With DFT (r2SCAN), we obtain for a Zn atom (bonded to 4 O; 3.34 Å from the defect) at interstitial H (charge -1; as H on metal; nearest metals Ga at 1.6 Å, Zn at 2.0 Å, Zn at 2.1 Å, Zn at 3.2 Å and Zn at 3.3 Å) in In-Ga-Zn oxide (amorphous, 1:3:6 metal atomic ratio) (remark: such values missed their lab check; a learned potential made the glass; usually not the lowest form at this charge) a quadrupole coupling C_Q of ⁶⁷Zn of -12.9 MHz and a field-gradient asymmetry η of 0.65.

Calculations on an isolated Ar⁰–Sn⁰ atom pair (lowest state found, head-on (180° c.m. scattering), c.m. energies) with scalar-relativistic ωB97M-V (remark: not checked against measurements) yield a distance of closest approach (at 1 eV) of 2.334 Å, a distance of closest approach (at 3 eV) of 2.052 Å, a distance of closest approach (at 10 eV) of 1.731 Å, a distance of closest approach (at 30 eV) of 1.438 Å, a distance of closest approach (at 100 eV) of 1.111 Å and a distance of closest approach (at 300 eV) of 0.834 Å.

With ωB97M-V//ωB97X-D3(BJ), we obtain for gas-phase negative ion formation via e⁻ + IrO2Br2 → IrOBr2⁻ + O (remark: not checked against measurements; unsure, as CCSD(T) disagrees) a thermochemical threshold energy at 0 K of 0.06 eV.

Calculations on the gas-phase reaction Ga(Me-amd) → Ga + Me-amd (Me-amd: N,N'-dimethylacetamidinato) with ωB97M(2)//PBE0-D3(BJ) (remark: not checked against measurements) yield a bond dissociation enthalpy at 298 K of 359.5 kJ/mol.

With DFT (r2SCAN), we obtain for a Zn atom (bonded to 4 O; 3.67 Å from the defect) at an O vacancy holding one H (charge -1; as H on metal; the missing O was bonded to 2 Ga and 1 Zn; nearest metals Ga at 1.8 Å, Zn at 1.9 Å, Ga at 2.7 Å, Ga at 3.1 Å and Ga at 3.4 Å) in amorphous In-Ga-Zn oxide (In:Ga:Zn = 1:1:4) (remark: such values missed their lab check; a learned potential made the glass; it may ionize in a larger cell; metals trap two of the electrons, and in HSE06 such forms are almost never as stable as charge +1) a quadrupole coupling C_Q of ⁶⁷Zn of -17.9 MHz and a field-gradient asymmetry η of 0.53.

Calculations on AlCl3/Ge(100)-p(2×2), clean surface with buckled dimers (molecularly adsorbed at 0.78 per nm²) with r²SCAN+rVV10 yield a shortest bond from adsorbate Al to surface Ge of 2.49 Å, a shortest bond from adsorbate Cl to surface Ge of 2.48 Å and a largest change in Al-Cl bond length on adsorption of 0.221 Å.

Calculations on randomly placed Li atoms on Al sites in LiAl (space group Fd-3m) (6.2 per 100 lattice sites, or 12% of the Al sites) with r²SCAN on PBEsol geometries yield a rough share of the projected density of states at the Fermi level (on Li) of 37 % and a rough share of the projected density of states at the Fermi level (on Al) of 63 %.

With hybrid DFT (HSE06), we obtain for a vacant O site with 2 of the surrounding O atoms replaced by 2 N near the SiO2/InGaZnO4 interface (both amorphous, model 2) (a-InGaZnO4 side of interface 1, d = 6.6 Å) (remark: one site in one model) a net spin moment (charge state 0) of 0.00 μB.

Calculations on the (111) lamella of four hexagonal-stacked layers in aluminum arsenide (AlAs) (space group No. 216) (upper and lower faces combined) with DFT (r2SCAN) (remark: not checked against measurements) yield a fault energy of 56.8 mJ/m² and a fault energy before relaxation of 58.4 mJ/m².

With hybrid DFT (HSE06), we obtain for a lithium–nitrogen defect pair (Li_Zn–N_O) in IGZO (InGaZnO4) (space group No. 10) (Ga and Zn ordered in rows, charge +1, spin 1/2, on the O site with 2 Ga and 2 Zn at a mean 2.03 Å, about C1 symmetry, nucleus: N with 1 O at 1.35 Å and 2 Ga at 1.90 to 2.10 Å, part of the defect and with the most spin) (remark: this charge is never the stable one) an isotropic ¹⁴N hyperfine coupling a of 20.6 MHz, an axial ¹⁴N hyperfine coupling b (A∥ = a + 2b) of 27.4 MHz, a quadrupole coupling eQVzz/h of ¹⁴N of -4.70 MHz, a field-gradient asymmetry η of 0.82, a net spin on the atom (in its Voronoi cell) of 0.516 electrons and a net s spin on the atom (in its PAW sphere) of 0.014 electrons.

With transition-state theory on r²SCAN-D4//PBE0-D3(BJ), we obtain for the gas-phase reaction Y(OiPr)3 → Y(OH)(OiPr)2 + propene (remark: not checked against measurements) a log10 of the high-pressure rate constant in s⁻¹ (200 °C) of -16.2, a log10 of the high-pressure rate constant in s⁻¹ (300 °C) of -11.1 and a log10 of the high-pressure rate constant in s⁻¹ (400 °C) of -7.4.

Calculations on brookite TiO2 with 1 Sn for Ti in 16 formula units (stress-free) with DFT-LDA (remark: the same calculation in r2SCAN+rVV10 missed its lab check; these methods wrongly put other TiO2 phases below rutile; the brookite cell's phonons weren't tested) yield an energy relative to the rutile phase of -20.4 meV per formula unit.

Calculations on a 5-layer stack of BN in Ab Bc Cb Bc Ab stacking (site order: bottom to top, uppercase = anion) with HSE06 on r²SCAN+rVV10 geometries (remark: not checked against measurements) yield a calculated band gap of 5.44 eV.

Calculations on a carbon interstitial in aluminum nitride (AlN) (energetically preferred configuration in each charge state) with DD-r²SCAN (remark: not checked against measurements) yield a lowest principal value of the elastic dipole (positive if it expands the crystal) (charge +2, Fermi level at the valence band top) of 8.6 eV, a middle principal value of the elastic dipole (positive if it expands the crystal) (charge +2, Fermi level at the valence band top) of 8.6 eV and a highest principal value of the elastic dipole (positive if it expands the crystal) (charge +2, Fermi level at the valence band top) of 31.4 eV.

Calculations on a nitrogen dopant on an arsenic site in gallium arsenide (GaAs) (electrically neutral) with HSE06 (partly with r²SCAN force constants) + T-matrix and Boltzmann transport (remark: the same calculation in r2SCAN missed its lab check) yield a lattice thermal conductivity at 300 K (1e17 defects/cm³) of 46.2 W/(m K), a lattice thermal conductivity at 300 K (1e18 defects/cm³) of 45.9 W/(m K), a lattice thermal conductivity at 300 K (1e19 defects/cm³) of 44.0 W/(m K), a lattice thermal conductivity at 300 K (1e20 defects/cm³) of 33.9 W/(m K) and a lattice thermal conductivity at 300 K (1e21 defects/cm³) of 17.7 W/(m K).

With transition-state theory on ωB97M-V//PBE0-D3(BJ) with Lindemann falloff, we obtain for the gas-phase reaction Ir(acac)(cod) → Ir(CH3)(cod) + CH3C(O)CHCO (acac: acetylacetonate, cod: 1,5-cyclooctadiene) (remark: this method missed its lab check on main-group rates; the saddle lies below the separated products; a bond opens before this saddle, over an unknown barrier) a log10 of an upper bound on the rate constant in s⁻¹ (300 °C, in 100 Pa of N2) of -7.2.